Computed values

amorphous InGaZnO4 of low density (5.53 g/cm³), O atom (neighbours Ga at 1.85 Å (which has 4 O), Ga at 1.86 Å (4 O), In at 2.21 Å (5 O); 2.96 Å from the defect) at an O vacancy holding one H (charge +1; as H on metal; the missing O was bonded to 2 In and 1 Ga; nearest metals Ga at 2.0 Å, In at 2.1 Å, In at 2.7 Å, Ga at 3.0 Å and Zn at 3.3 Å) by LAK on r2SCAN geometries (remark: such values missed their lab check; a learned potential made the glass) → quadrupole coupling C_Q of ¹⁷O 4.18 MHz, field-gradient asymmetry η 0.72